Calculated properties

Q: What does PBEsol+U give for a neutral Ti vacancy (site 2 of 2) in ordered Hf0.25Zr0.25Ti0.5O2 (P2, monoclinic) (24-atom cell)?
A: The total spin magnetic moment of the cell is 4 μB and the largest local spin magnetic moment μ_spin is 0.558 μB.